DFT results

Calculations on C4H8F4O2Te (C2/c) with r2SCAN+rVV10 yield a computed electronic band gap of 4.23 eV.
Calculations on PdAg14Au intermetallic (Amm2, #38) with r2SCAN yield a computed electronic band gap of 0.00 eV.
Calculations on Ca2PaF11 (Ibam) with r2SCAN yield a computed electronic band gap of 2.17 eV.
With HSE06, we obtain for C6H12N4O6 (P21/c, #14) a computed electronic band gap of 3.93 eV.
With HSE06, we obtain for Zr2TiS4 (C2/m) a computed electronic band gap of 0.00 eV.
With HSE06, we obtain for Li4SrCu3F12 (lithium strontium copper fluoride) (Im-3, #204) a computed electronic band gap of 5.55 eV.
With r2SCAN, we obtain for Ba2Ca6Rh intermetallic (Fm-3m, #225) a computed electronic band gap of 0.00 eV.
Calculations on Ra2CuCl6 (radium copper chloride) (P21/c, #14) with r2SCAN+U+rVV10 yield a computed electronic band gap of 1.56 eV.
Calculations on HoAl3Cl12 (P3112) with r2SCAN+rVV10 (remark: 4f levels left out) yield a computed electronic band gap of 4.78 eV.
Calculations on Na4PaNp3N8 (sodium protactinium neptunium nitride) (R-3m, #166) with HSE06 yield a computed electronic band gap of 1.80 eV.
Calculations on YSc6Se8 (yttrium scandium selenide) (Fm-3m, #225) with r2SCAN yield a computed electronic band gap of 0.00 eV.
With HSE06, we obtain for Cs2RbHg2F7 (cesium rubidium mercury fluoride) (I4/mmm, #139) a computed electronic band gap of 3.07 eV.
Calculations on Sc8IrPd2 intermetallic (C2/m, #12) with r2SCAN yield a computed electronic band gap of 0.00 eV.
With HSE06, we obtain for FeRuSi2 (Pmma) a computed electronic band gap of 0.00 eV.
Calculations on LiMg4V3O12 (lithium magnesium vanadium oxide) (I-42d, #122) with HSE06 yield a computed electronic band gap of 4.93 eV.
With HSE06, we obtain for C12H9NO3 (P-1, #2) a computed electronic band gap of 2.48 eV.
Calculations on C12H14CoN4O5Se2 (P-1, #2) with HSE06 yield a computed electronic band gap of 2.29 eV.
Calculations on Nd3CoGaS7 (neodymium cobalt gallium sulfide) (P63, #173) with HSE06 (remark: 4f levels left out) yield a computed electronic band gap of 2.04 eV.
With r2SCAN, we obtain for Y2SiP4O15 (P21212, #18) a computed electronic band gap of 6.42 eV.
With HSE06, we obtain for Cu2Cd3P10 (copper cadmium phosphide) (R3m, #160) a computed electronic band gap of 1.49 eV.
Calculations on C26H20B2F8N8Pd (P-1) with HSE06 yield a computed electronic band gap of 3.62 eV.
With r2SCAN, we obtain for Fe4Ni15Pt intermetallic (P4/mmm, #123) a computed electronic band gap of 0.00 eV.
Calculations on C2H6N8O5 (P-1) with HSE06 yield a computed electronic band gap of 4.91 eV.
Calculations on Rb2PdCl4 (rubidium palladium chloride) (P4/mmm, #123) with HSE06 yield a computed electronic band gap of 3.24 eV.